Simulation summary

Formula  Symmetry  Case  Functional  Remark  Result
trigonal Mg3TiZn8  P3m1  In substitutional on Mg (next to 4 Mg and 12 Zn), 1 of 9 replaced  DFT-HSE06  -  density of states within about 0.4 eV of the Fermi energy 0.358 states/eV per atom
Ruddlesden–Popper Sr3Ti2O7  I4/mmm  Au substituting for Ti, 1 in 8  r2SCAN+D3(BJ)  doubtful  total spin magnetic moment of the cell 0.111 μB; largest local spin magnetic moment μ_spin 0.053 μB
tetragonal CoCu2Pt  P4mm  Ir substitutional on Pt, 1 of 8 replaced  MS-B86bl  -  density of states within about 0.4 eV of the Fermi energy 0.621 states/eV per atom; spin polarisation near the Fermi level -27.21 %; total spin magnetic moment of the cell 16.23 μB; largest local spin magnetic moment μ_spin 1.923 μB
monoclinic As5Ga4In2Sb  C2  neutral As vacancy (site 2 of 3), 24 atoms/cell  DFT-r2SCAN  -  mean outward relaxation of the nearest neighbours around the defect -0.123 Å; maximum host-atom displacement 0.961 Å
trigonal AlInPSb  P3m1  -  vdW-DF2  doubtful: it includes the strain energy of another functional's geometry  E_form -0.26 eV/atom
(001)-oriented orthorhombic Co2Mo surface  Cmcm  4.1 Å slab  DFT-HSE06  doubtful  workfunction 4.70 eV
Al2S2Se  C2/m  sheet, 4 layers  rVV10  -  electron effective mass 0.75 m0
monoclinic C2NTe3Y6  C2/m  -  PET-OMAD-S (machine-learned potential)  -  shear modulus (VRH average) 60.41 GPa; Young's modulus E in the Hill approximation 149.8 GPa; Poisson's ratio (Hill) 0.240; polycrystalline longitudinal elastic wave velocity vl 5.313 km s⁻¹; transverse elastic wave velocity in the polycrystal 3.109 km s⁻¹; Debye temperature from elastic constants 371.2 K
Hf5MoFe4  P4/mmm  -  PET-OMat-S (machine-learned potential)  -  lowest ω_opt(Γ) (< 0 if imaginary) 43.77 1/cm
orthorhombic BaHfSe3  Cmcm  -  DFT-PBEsol  -  cell volume per atom 28.6 Å^3/atom
triclinic Ag2Ba4Pt  P-1  neutral Ba vacancy (next to 3 Ag and 2 Pt), 35 atoms per supercell, pure elements as reference  MACE-MPA-0 (machine-learned potential)  -  energy of formation 1.97 eV
triclinic Br3INa  P-1  -  N12-SX  doubtful  harmonic mean of the directional hole effective masses 0.865 m0
monoclinic ordered Al2Se1.5S1.5  Cm  -  HSE06+D3(BJ)  -  calculated bandgap energy 3.02 eV
NiTa2O6  P42/mnm  Co substituting for Ni, 1 in 4  DFT-r2SCAN  -  lattice parameter a 4.733 Å; unit-cell edge length c 9.093 Å; ⟨d⟩ from the doped site to its 6 NNs 2.093 Å; relative change in mean atomic volume 0.304 %
orthorhombic CdPb2S3  Immm  neutral Cd vacancy, 30 atoms per supercell, pure elements as reference  DFT-HSE06  doubtful: it includes the strain energy of another functional's geometry  energy of formation 2.72 eV
tetragonal TiV  P4/nmm  -  DFT-PBEsol  -  lowest ω_opt(Γ) (< 0 if imaginary) 135.0 1/cm